Computed values

When an O atom (bonded to 2 Ga and 1 Zn at 1.80 to 2.14 Å) in low-density non-crystalline InGaZnO4 (mass density 5.24 g/cm³) (quenched, defect-free, sample ID 6) is calculated with LAK on r2SCAN geometries (remark: such values missed their lab check; a learned potential made the glass), the quadrupole coupling C_Q of ¹⁷O is -3.64 MHz.